First-principles data

amorphous Al2O3 surface bearing 7.2 OH groups per nm², reaction O-[C4H12NSi]* + HfCl4 → O-HfCl3* + [C4H12NSi]Cl at a full inhibitor layer of bis(dimethylamino)dimethylsilane (bound by SiMe2(NMe2)2 + H* → SiC4H12N* + C2H7N; 1.8 per nm²), 1.11 nm² supercell by r2SCAN+rVV10 (remark: not checked against measurements; an unconfirmed saddle; one patch of a glass that a learned potential made; the slab has a lower form) => ΔE‡ relative to the separated reactants 0.63 eV, reaction barrier from the adsorbed state 2.09 eV
clean W(110), reaction HfCp(NMe2)3 → Hf(C5H5)(NMe2)2* + NMe2* (HfCp(NMe2)3 = (cyclopentadienyl)tris(dimethylamido)hafnium) at a full inhibitor layer of pyridine (bound by pyridine → C5H4N* + ½ H2; 4.7 per nm²), 1.48 nm² supercell by optB88-vdW//r2SCAN+rVV10 (remark: not checked against measurements; from a constrained structure, not a true saddle) => ΔE‡ relative to the separated reactants 5.03 eV, reaction barrier from the adsorbed state 5.91 eV, shift of the transition-state energy by the inhibitor, inhibited less uninhibited surface, each at its best site 7.26 eV
amorphous SiO2 surface bearing 4.1 OH groups per nm², reaction [C2H3O2]* + MoOF4 → F* + [C2H3O2]MoOF3 at a full inhibitor layer of acetic acid (bound by AcOH + OH* → C2H3O2* + H2O; 3.4 per nm²), less one molecule per cell,, 1.45 nm² supercell by rev-vdW-DF2//r2SCAN+rVV10 (remark: not checked against measurements; from a constrained structure, not a true saddle; one patch of a glass that a learned potential made; the slab has a lower form) => ΔE‡ relative to the separated reactants -0.22 eV, reaction barrier from the adsorbed state 0.60 eV
clean Ru(0001), reaction [C6H13S]* + Hf(NMe2)4 → NMe2* + [C6H13S]Hf(NMe2)3 (Hf(NMe2)4 = tetrakis(dimethylamido)hafnium) at a full inhibitor layer of hexanethiol (bound by HexSH → C6H13S* + ½ H2; 5.7 per nm²), less one molecule per cell,, 1.57 nm² supercell by r2SCAN+rVV10 (remark: not checked against measurements; from a constrained structure, not a true saddle) => ΔE‡ relative to the separated reactants 3.86 eV, reaction barrier from the adsorbed state 4.56 eV
TiN(111) with a full monolayer of O at the next-layer N lattice sites and 1/3 ML H bonded to O, reaction O-H* + RuO4 → O* and (RuO4·H)*, 0.93 nm² supercell by rev-vdW-DF2//r2SCAN+rVV10 (remark: r2SCAN+rVV10 missed its lab check on barriers) => ΔE‡ relative to the separated reactants -2.67 eV
amorphous HfO2 surface bearing 6.7 OH groups per nm², reaction O-H* + Hf(MeCp)2Me(OMe) → O-Hf(MeCp)2Me* + MeOH (Hf(MeCp)2Me(OMe) = methoxo(methyl)bis(methylcyclopentadienyl)hafnium) at a full inhibitor layer of butylphosphonic acid (bound by BuPO3H2 + OH* → PC4H10O3* + H2O; 3.3 per nm²), less one molecule per cell,, 1.19 nm² supercell by rev-vdW-DF2//r2SCAN+rVV10 (remark: not checked against measurements; from a constrained structure, not a true saddle; one patch of a glass that a learned potential made) => ΔE‡ relative to the separated reactants -0.09 eV, reaction barrier from the adsorbed state 0.95 eV, shift of the transition-state energy by the inhibitor, inhibited less uninhibited surface, each at its best site 0.40 eV
amorphous SiO2 with one OH group per six Si atoms (Si36O75H6 model), reaction Si-O + HCl → Si-Cl + H-O of one molecule with one Si-O bond, at a typical Si–O–Si linkage of 150°, breaking bond 1.6 Å, target Si bonded to 4 O, leaving O to 2 Si by r2SCAN+rVV10 (remark: barely checked against measurements; the glass is a bond-switching model; probably about 0.2 eV too low, to judge by coupled cluster on molecules) => ΔE‡ (relative to the separated gas molecule and glass) 1.65 eV, barrier height from the molecule's lowest-energy configuration adjacent to the bond 2.08 eV
monoclinic ZrO2(-111), hydroxylated (4.5 bridging OH per nm²), reaction [C4H10O3P]H* + HfCl4 → [C4H10O3P]HfCl3* + HCl at a full inhibitor layer of butylphosphonic acid (bound by BuPO3H2 + OH* → PC4H10O3* + H2O; 4.5 per nm²), 1.33 nm² supercell by optB88-vdW//r2SCAN+rVV10 (remark: not checked against measurements; an unconfirmed saddle; the reference layer relaxed to a lower form) => ΔE‡ relative to the separated reactants 0.09 eV, reaction barrier from the adsorbed state 1.37 eV
non-crystalline Si3N4 with 4.3 surface NH2 and 4.3 surface NH per square nanometer, reaction Ru(tmm)(CO)3 → Ru(tmm)(CO)2* + CO (Ru(tmm)(CO)3 = tricarbonyl(trimethylenemethane)ruthenium) at a full inhibitor layer of 2,2,6,6-tetramethyl-3,5-heptanedione (enol) (bound by Hthd + NH2* → C11H19O2* + NH3; 1.7 per nm²), 1.16 nm² supercell by HSE06-D3(BJ)//r2SCAN+rVV10 (remark: not checked against measurements; from a constrained structure, not a true saddle; its edge-sharing tetrahedra may be unusually reactive; one patch of a glass that a learned potential made; the slab has a lower form) => ΔE‡ relative to the separated reactants 4.77 eV, reaction barrier from the adsorbed state 5.28 eV, shift of the transition-state energy by the inhibitor, inhibited less uninhibited surface, each at its best site 3.93 eV
amorphous Ta2O5 surface bearing 4.7 OH groups per nm², reaction [C2H5O]* + Ru(tmm)(CO)3 → [C2H5O]Ru(tmm)(CO)2* + CO (Ru(tmm)(CO)3 = tricarbonyl(trimethylenemethane)ruthenium) at a full inhibitor layer of ethanol (bound by EtOH + OH* → C2H5O* + H2O; 4.7 per nm²), 1.27 nm² supercell by r2SCAN+rVV10 (remark: not checked against measurements; from a constrained structure, not a true saddle; one patch of a glass that a learned potential made; the slab has a lower form; the true top may be higher) => ΔE‡ relative to the separated reactants 1.58 eV, reaction barrier from the adsorbed state 2.10 eV
bare Cu(111), reaction [C12H28NSi]* + Hf(NMe2)4 → NMe2* + [C12H28NSi]Hf(NMe2)3* (Hf(NMe2)4 = tetrakis(dimethylamido)hafnium) at a full inhibitor layer of (dimethylamino)dimethyl(octyl)silane (bound by SiMe2(nOct)(NMe2) → SiC12H28N* + ½ H2; 1.3 per nm²), 1.48 nm² cell by rev-vdW-DF2//r2SCAN+rVV10 (remark: not checked against measurements; an unconfirmed saddle) => ΔE‡ relative to the separated reactants 1.25 eV, reaction barrier from the adsorbed state 1.93 eV
porous organosilicate glass (SiCOH) with a CH3:Si ratio of 2:3 (Si27C18O45H54 model), reaction Si-CH3 + HCl → Si-Cl + CH4 of one molecule with one Si-CH3 bond, one bond selected for low E_product, r = 1.84 Å, θ(Si–C–X) = 110°/111°/111°, nearest neighbors of attacked Si: 3 O and 1 C, of leaving C: 3 H and 1 Si by rev-vdW-DF2 on r2SCAN+rVV10 geometries (remark: barely checked against measurements; the glass is a bond-switching model; probably about 0.2 eV too low, to judge by coupled cluster on molecules) => ΔE‡ (relative to the separated gas molecule and glass) 1.63 eV, barrier height from the molecule's lowest-energy configuration adjacent to the bond 2.04 eV
bare Mo(110), reaction [C2H3O]* + Ru(EtCp)2 → EtCp* + [C2H3O]Ru(EtCp)* (Ru(EtCp)2 = bis(ethylcyclopentadienyl)ruthenium) at a full inhibitor layer of acetic acid (bound by AcOH → C2H3O* + O* + ½ H2; 3.9 per nm²), 1.54 nm² cell by optB88-vdW//r2SCAN+rVV10 (remark: not checked against measurements; an unconfirmed saddle; its electronic state is in doubt) => ΔE‡ relative to the separated reactants 1.87 eV, reaction barrier from the adsorbed state 3.06 eV